- Zr3Ti4As4 (space group Immm, No. 71), Ge incorporated on the As sublattice (8-fold site), 8.33% Ge doping: r2SCAN lattice constant a 3.608 Å, lattice parameter b 7.711 Å, unit-cell parameter c 14.12 Å, ⟨dNN⟩ (dopant site, 8-fold coordination) 2.641 Å, per-atom volume change ΔV/V0 0.267 %